{"compound": "Mg2MnO3 (magnesium manganese oxide)", "space_group": "P2/c, No. 13", "method": "DFT-HSE06", "magnetic moment per atom [Bohr magnetons per atom]": 0.00}
{"compound": "Sm4YbNi2B6", "space_group": "R-3m", "method": "DFT-r2SCAN", "remark": "4f moments left out; the magnetic order is undecided", "magnetic moment per atom [Bohr magnetons per atom]": 0.01}
{"compound": "NiMnF4", "space_group": "I4/mcm", "method": "r²SCAN+U", "magnetic moment per atom [Bohr magnetons per atom]": 0.50}
{"compound": "Y3Pt3As2 (yttrium platinum arsenide)", "space_group": "P-62m, No. 189", "method": "DFT-r2SCAN", "magnetic moment per atom [Bohr magnetons per atom]": 0.00}
{"compound": "vacancy-ordered double perovskite rubidium hexachlorozirconate", "method": "DFT-PBE", "magnetic moment per atom [Bohr magnetons per atom]": 0.00}
{"compound": "TiSnTe (titanium tin telluride)", "space_group": "P4/nmm, No. 129", "method": "DFT-r2SCAN", "magnetic moment per atom [Bohr magnetons per atom]": 0.00}
{"compound": "Na2Li3AuS3 (sodium lithium gold sulfide)", "space_group": "Aem2, No. 39", "method": "DFT-r2SCAN", "magnetic moment per atom [Bohr magnetons per atom]": 0.00}
{"compound": "NaBeP (sodium beryllium phosphide)", "space_group": "P4/nmm, No. 129", "method": "DFT-PBE", "magnetic moment per atom [Bohr magnetons per atom]": 0.00}
{"compound": "RaAg4Sn2Sb2 (radium silver tin antimonide)", "space_group": "I4/mmm, No. 139", "method": "r²SCAN+rVV10", "magnetic moment per atom [Bohr magnetons per atom]": 0.00}
{"compound": "Li2MgF4", "space_group": "I4/mmm", "method": "DFT-r2SCAN", "magnetic moment per atom [Bohr magnetons per atom]": 0.00}
{"compound": "GaVCl3 (gallium vanadium chloride)", "space_group": "Cmcm, No. 63", "method": "r²SCAN+U+rVV10", "magnetic moment per atom [Bohr magnetons per atom]": 0.00}
{"compound": "LuMn6Ge4Si2", "space_group": "P6/mmm", "method": "DFT-PBEsol", "magnetic moment per atom [Bohr magnetons per atom]": 0.79}